| formula | case | functional | remark | log10 of the uptake rate on TiN(100) over that on SiO2 (250 °C) | log10 of the uptake rate on TiN(100) over that on SiO2 (400 °C) | log10 of the uptake rate on TiN(100) over that on SiO2 (550 °C) |
|---|---|---|---|---|---|---|
| adsorbate-free TiN(100) paired with non-crystalline SiO2 bearing 4.1 OH per square nanometre | initial uptake of MoCl5 after the inhibitor 1-hexyne (100 Pa; a full layer wherever it stays), precursor pressure of 10 Pa | transition-state theory on rev-vdW-DF2//r2SCAN+rVV10 (no better than guessing on published processes) | this method missed its lab check on sticking probabilities; first steps on ideal surfaces, not a film's selectivity; one patch of a glass that a learned potential made; the slab has a lower form; this approach missed its lab check on selectivity; uptake on SiO2 may be too low; uptake on TiN(100) is rough | -6.9 | 2.5 | 2.8 |